Simulation summary

amorphous ternary oxide containing gallium and zinc in a mole ratio of 1 to 2, O atom (bonded to 2 Ga and 1 Zn at 1.83 to 2.03 Å) (the lower in coupling of 2 such), pristine, quenched model 6 by LAK on r2SCAN geometries (remark: such values missed their lab check; a learned potential made the glass) => quadrupole coupling C_Q of ¹⁷O 5.36 MHz
Mg-alloyed rock-salt CaO containing 2 Mg in place of Ca per 16 formula units, one quasi-random cell, stress-free, space group Fmmm, pseudocubic axes a ≤ b ≤ c, single domain at 0 K and fixed strain by LDA (remark: not checked against measurements) => permittivity between fields of ±1 MV/cm (along c) 16.8, polarization induced by 1 MV/cm (along c) 1.40 μC/cm², energy density stored at 1 MV/cm (along c) 0.70 J/cm³
rhombohedral LaAlO3 (space group R-3c), P on La's site by DD-RSH-CAM => distance from the P atom to its nearest neighbour, O (charge +2) 1.49 Å, displacement of the P atom from the lattice site (charge +2) 1.07 Å, distance from the P atom to its nearest neighbour, O (charge 0) 1.65 Å, displacement of the P atom from the lattice site (charge 0) 0.92 Å
monoclinic Ga<sub>2</sub>O<sub>3</sub>, nearest-neighbor Li<sub>Ga</sub>–H<sub>i</sub> pair, charge 0, spin 1/2, on the Ga site with 4 O at a mean 1.84 Å, about C1 symmetry, nucleus: O with 3 Ga at 1.85 to 2.00 Å, 2.5 Å from the atom with the most spin by HSE06 => principal ¹⁷O hyperfine value (smallest in size) -10.0 MHz, principal ¹⁷O hyperfine value (middle in size) -10.1 MHz, principal ¹⁷O hyperfine value (largest in size) -81.3 MHz, core-polarization part of the isotropic ¹⁷O hyperfine coupling 20.1 MHz
amorphous In-Ga-Zn oxide (In:Ga:Zn = 2:1:3), O atom (bonded to 3 In and 1 Zn; 2.87 Å from the defect) at an O vacancy (charge 0; the missing O was bonded to 3 In and 1 Zn; nearest metals In at 1.7 Å, Zn at 1.9 Å, In at 2.5 Å, In at 2.6 Å and In at 3.2 Å) by r2SCAN (remark: not checked against measurements; a learned potential made the glass; includes a lasting rearrangement of the glass; with the core hole its sign may differ) => initial-state O 1s binding-energy shift (relative to its element's mean in the defect-free film) 0.45 eV, initial-state O 1s binding-energy shift (relative to the same atom without the defect) 0.25 eV
N-site Nb substitutional in a freestanding hexagonal BN sheet by r2SCAN+rVV10+SOC (remark: such values missed their lab check) => transition level above valence band (+2/+1) -1.68 eV, transition level relative to the vacuum level (+2/+1) -7.72 eV
ZnSe (F-43m) with 6.25% of the Se atoms replaced by As (1.4×10²¹ cm⁻³), neutral dopants on a regular lattice, r2SCAN cell of the dopant-free crystal, SOC off by LAK on r2SCAN geometries (remark: not checked against measurements) => number of free holes per dopant 1
m-ZrO<sub>2</sub>, nearest-neighbor N<sub>O</sub>–N<sub>O</sub> pair, global-minimum configuration found for each charge state by HSE06 (remark: not checked against measurements) => transition level above valence band (+4/+3) 1.55 eV, pressure coefficient of the transition level's height above the valence band (+4/+3) -27 meV/GPa, pressure coefficient of the transition level's depth below the conduction band (+4/+3) 23 meV/GPa